N absorbed interstitially below the stepped Ir(211) surface, 1.4 nitrogen atoms per nm², in the most stable of the sites lying up to 2.15 Å under the surface / r²SCAN+rVV10 on rescaled rev-vdW-DF2 geometries (remark: the same calculation in rev-vdW-DF2 missed its lab check on pure metals) / energy change on absorbing one nitrogen atom from NH3 gas, leaving 3/2 H2 in the gas phase (negative if energy is released): 2.60 eV / energy with respect to surface-adsorbed N: 2.34 eV
perovskite CaHfO3, (111) film at 0% biaxial strain, space group P21/c, pseudocubic axes a ≤ b ≤ c / LDA (remark: the same calculation in r2SCAN+rVV10 missed its lab check; r2SCAN+rVV10 missed a lab check of how strain shifts anatase's soft mode) / soft TO mode frequency for E ∥ a: 82 cm-1 / soft-mode frequency along the b axis: 181 cm-1 / soft-mode frequency along the c axis: 181 cm-1 / Δε_soft/ε_ion along a: 0.38 / soft-mode dielectric strength normalised to the sum over all polar phonons (E ∥ b): 0.26 / soft-mode fraction of the ionic dielectric constant along c: 0.26
a-SiO2-coated a-InGaZnO4, O atom (bonded to 2 Ga at 1.81 to 1.82 Å with an angle of 112°; 1.8 Å from the defect's centre; 3.9 Å into the amorphous InGaZnO4 from the interface) at a Ga vacancy with added H (charge +1; spin moment 1 μB; 2.8 Å into the amorphous InGaZnO4 from the interface) in a stack / r²SCAN ΔSCF on HSE06 geometries (remark: atoms' shifts narrowly missed their lab check; one small model of the interface; the mean of any spin-split line; includes a wider rearrangement of the stack) / O 1s BE shift (reference: mean peak position inside the amorphous InGaZnO4, defect absent): -0.29 eV
α-cristobalite SiO2(101) with 4.9 NH2 per nm², reaction N-H* + RuO4 → N-RuO3(OH)*, 1.63 nm² cell, gas at 10 Pa / transition-state theory on rev-vdW-DF2//r²SCAN+rVV10 (remark: this method missed its lab check on sticking probabilities; the product can fall back, so it assumes a further step that takes 1 s; the slab has a lower form; the surface is metastable, as it has a lower form) / log10 of the site-normalised net rate (s⁻¹) at 150 °C, parallel reactions not considered: -18.9 / log10 of the site-normalised net rate (s⁻¹) at 250 °C, parallel reactions not considered: -17.8 / log10 of the site-normalised net rate (s⁻¹) at 350 °C, parallel reactions not considered: -17.0 / log10 of the site-normalised net rate (s⁻¹) at 450 °C, parallel reactions not considered: -16.4